Simulation summary

Calculations on an isolated pair of neutral Y and Mo atoms (lowest electronic state found, spin-unrestricted) with scalar-relativistic r2SCAN yield a number of unpaired electrons (nα − nβ) at r = 0.3 Å of 1, a number of unpaired electrons (nα − nβ) at r = 0.4 Å of 1, a number of unpaired electrons (nα − nβ) at r = 0.45 Å of 1, a number of unpaired electrons (nα − nβ) at r = 0.5 Å of 1, a number of unpaired electrons (nα − nβ) at r = 0.6 Å of 1 and a number of unpaired electrons (nα − nβ) at r = 0.7 Å of 1.
Calculations on a single gas-phase pair of neutral Be and Hf atoms (lowest unrestricted SCF solution located) with scalar-relativistic Hartree-Fock (remark: unlike r2SCAN's) yield a number of unpaired electrons (nα − nβ) at r = 0.3 Å of 4, a number of unpaired electrons (nα − nβ) at r = 0.35 Å of 2, a number of unpaired electrons (nα − nβ) at r = 1.6 Å of 4 and a number of unpaired electrons (nα − nβ) at r = 1.8 Å of 2.
Calculations on an isolated pair of neutral As and Ir atoms (lowest electronic state found, spin-unrestricted) with scalar-relativistic Hartree-Fock (remark: unlike r2SCAN's) yield a number of unpaired electrons (nα − nβ) at r = 1.2 Å of 2, a number of unpaired electrons (nα − nβ) at r = 1.8 Å of 2 and a number of unpaired electrons (nα − nβ) at r = 2 Å of 2.
Calculations on a single gas-phase pair of neutral Li and Ta atoms (lowest unrestricted SCF solution located) with scalar-relativistic r2SCAN yield a number of unpaired electrons (nα − nβ) at r = 1 Å of 0.00, a number of unpaired electrons (nα − nβ) at r = 1.1 Å of 0.00, a number of unpaired electrons (nα − nβ) at r = 1.2 Å of 0.00, a number of unpaired electrons (nα − nβ) at r = 1.3 Å of 0.00, a number of unpaired electrons (nα − nβ) at r = 1.4 Å of 0.00 and a number of unpaired electrons (nα − nβ) at r = 1.5 Å of 0.00.
Calculations on an isolated pair of neutral Na and Rb atoms (lowest electronic state found, spin-unrestricted) with scalar-relativistic MP2 (remark: unlike r2SCAN's) yield a number of unpaired electrons (nα − nβ) at r = 0.3 Å of 2, a number of unpaired electrons (nα − nβ) at r = 0.35 Å of 2, a number of unpaired electrons (nα − nβ) at r = 0.4 Å of 2, a number of unpaired electrons (nα − nβ) at r = 0.45 Å of 2, a number of unpaired electrons (nα − nβ) at r = 0.5 Å of 2 and a number of unpaired electrons (nα − nβ) at r = 0.6 Å of 2.
With scalar-relativistic LDA, we obtain for a single gas-phase pair of neutral Ag and Pt atoms (lowest unrestricted SCF solution located) (remark: unlike r2SCAN's) a number of unpaired electrons (nα − nβ) at r = 0.45 Å of 3 and a number of unpaired electrons (nα − nβ) at r = 1.1 Å of 1.
With scalar-relativistic CCSD(T), we obtain for a single gas-phase pair of neutral Si and Ar atoms (lowest unrestricted SCF solution located) (remark: unlike r2SCAN's) a number of unpaired electrons (nα − nβ) at r = 0.45 Å of 2, a number of unpaired electrons (nα − nβ) at r = 0.5 Å of 2, a number of unpaired electrons (nα − nβ) at r = 0.6 Å of 2, a number of unpaired electrons (nα − nβ) at r = 0.7 Å of 2 and a number of unpaired electrons (nα − nβ) at r = 0.8 Å of 2.
Calculations on a single gas-phase pair of neutral Na and S atoms (lowest unrestricted SCF solution located) with scalar-relativistic MP2 (remark: unlike r2SCAN's) yield a number of unpaired electrons (nα − nβ) at r = 0.15 Å of 1 and a number of unpaired electrons (nα − nβ) at r = 0.25 Å of 1.
With scalar-relativistic Hartree-Fock, we obtain for a single gas-phase pair of neutral Nb and La atoms (lowest unrestricted SCF solution located) (remark: unlike r2SCAN's) a number of unpaired electrons (nα − nβ) at r = 1.2 Å of 0.00, a number of unpaired electrons (nα − nβ) at r = 1.4 Å of 2, a number of unpaired electrons (nα − nβ) at r = 1.5 Å of 2, a number of unpaired electrons (nα − nβ) at r = 1.6 Å of 2, a number of unpaired electrons (nα − nβ) at r = 1.8 Å of 2 and a number of unpaired electrons (nα − nβ) at r = 2 Å of 2.
With scalar-relativistic r2SCAN, we obtain for a single gas-phase pair of neutral Be and Sr atoms (lowest unrestricted SCF solution located) a number of unpaired electrons (nα − nβ) at r = 0.1 Å of 4, a number of unpaired electrons (nα − nβ) at r = 0.125 Å of 4, a number of unpaired electrons (nα − nβ) at r = 0.15 Å of 4, a number of unpaired electrons (nα − nβ) at r = 0.2 Å of 4, a number of unpaired electrons (nα − nβ) at r = 0.25 Å of 4 and a number of unpaired electrons (nα − nβ) at r = 0.3 Å of 4.
Calculations on a single gas-phase pair of neutral B and Ar atoms (lowest unrestricted SCF solution located) with scalar-relativistic r2SCAN yield a number of unpaired electrons (nα − nβ) at r = 0.07 Å of 5, a number of unpaired electrons (nα − nβ) at r = 0.1 Å of 3, a number of unpaired electrons (nα − nβ) at r = 0.125 Å of 3, a number of unpaired electrons (nα − nβ) at r = 0.15 Å of 3, a number of unpaired electrons (nα − nβ) at r = 0.2 Å of 3 and a number of unpaired electrons (nα − nβ) at r = 0.25 Å of 3.
With scalar-relativistic ωB97M-V, we obtain for a single gas-phase pair of neutral He and Cd atoms (lowest unrestricted SCF solution located) (remark: unlike r2SCAN's) a number of unpaired electrons (nα − nβ) at r = 0.3 Å of 0.00.
Calculations on an isolated pair of neutral Au and Tl atoms (lowest electronic state found, spin-unrestricted) with scalar-relativistic r2SCAN yield a number of unpaired electrons (nα − nβ) at r = 1.8 Å of 0.00, a number of unpaired electrons (nα − nβ) at r = 2 Å of 0.00, a number of unpaired electrons (nα − nβ) at r = 2.2 Å of 0.00 and a number of unpaired electrons (nα − nβ) at r = 2.4 Å of 0.00.
With scalar-relativistic LDA, we obtain for an isolated pair of neutral Ca and Ti atoms (lowest electronic state found, spin-unrestricted) (remark: unlike r2SCAN's) a number of unpaired electrons (nα − nβ) at r = 0.35 Å of 0.00 and a number of unpaired electrons (nα − nβ) at r = 0.9 Å of 2.
Calculations on a single gas-phase pair of neutral I and Cs atoms (lowest unrestricted SCF solution located) with scalar-relativistic r2SCAN yield a number of unpaired electrons (nα − nβ) at r = 1.6 Å of 2, a number of unpaired electrons (nα − nβ) at r = 1.8 Å of 2, a number of unpaired electrons (nα − nβ) at r = 2 Å of 0.00, a number of unpaired electrons (nα − nβ) at r = 2.2 Å of 0.00, a number of unpaired electrons (nα − nβ) at r = 2.4 Å of 0.00 and a number of unpaired electrons (nα − nβ) at r = 2.6 Å of 0.00.
Calculations on an isolated pair of neutral Ne and Au atoms (lowest electronic state found, spin-unrestricted) with scalar-relativistic r2SCAN yield a number of unpaired electrons (nα − nβ) at r = 0.25 Å of 1, a number of unpaired electrons (nα − nβ) at r = 0.3 Å of 1, a number of unpaired electrons (nα − nβ) at r = 0.35 Å of 1, a number of unpaired electrons (nα − nβ) at r = 0.4 Å of 1, a number of unpaired electrons (nα − nβ) at r = 0.45 Å of 1 and a number of unpaired electrons (nα − nβ) at r = 0.5 Å of 1.